Simulation summary

| Crystal | Space group | System | Method | Result |
|---|---|---|---|---|
| CaSn(BO3)2 | R-3 | interstitial H | HSE | transition level above valence band (+1/-1) 4.21 eV; transition level below conduction band (+1/-1) 1.67 eV |
| CaSc₂O₄ | Cmcm | antisite Sc on the Ca sublattice | HSE | transition level above valence band (+1/0) 4.46 eV; transition level below conduction band (+1/0) 0.03 eV |